- Na3VO4 (trisodium orthovanadate) (Pmn21, orthorhombic): DD-r²SCANH excess of the least direct gap over the band gap by DD-r2SCANH 0.06 eV
- La3CrN5 (I4/mcm, tetragonal): DD-r²SCANH with spin-orbit coupling excess of the least direct gap over the band gap by DD-r2SCANH 0.03 eV
- Mg(ClO4)2·2H2O (C2/m): DD-r²SCANH excess of the least direct gap over the band gap by DD-r2SCANH 0.02 eV
- NaRaAs (P-62m, hexagonal): DD-r²SCANH with spin-orbit coupling excess of the least direct gap over the band gap by DD-r2SCANH 0.00 eV
- Ba3SiO3 (Cmce): DD-r²SCANH with spin-orbit coupling excess of the least direct gap over the band gap by DD-r2SCANH 0.00 eV
- Cs2Al2O(AsO4)2 (P-1, triclinic): DD-r²SCANH with spin-orbit coupling excess of the least direct gap over the band gap by DD-r2SCANH 0.04 eV
- ZnHfTeO6 (P312, trigonal): DD-r²SCANH with spin-orbit coupling excess of the least direct gap over the band gap by DD-r2SCANH 0.40 eV
- Na2SiO3 (disodium metasilicate) (Cmc21, orthorhombic): DD-r²SCANH excess of the least direct gap over the band gap by DD-r2SCANH 0.31 eV
- Ba4OCl6 (barium oxide chloride) (P63mc, hexagonal): DD-r²SCANH with spin-orbit coupling excess of the least direct gap over the band gap by DD-r2SCANH 0.10 eV
- Rb(ClO4)Ne (P63mc): DD-r²SCANH with spin-orbit coupling excess of the least direct gap over the band gap by DD-r2SCANH 0.00 eV
- SrBeO2 (I-42d, tetragonal): DD-r²SCANH with spin-orbit coupling excess of the least direct gap over the band gap by DD-r2SCANH 0.16 eV
- Na2Be2O3 (I213, cubic): DD-r²SCANH excess of the least direct gap over the band gap by DD-r2SCANH 0.09 eV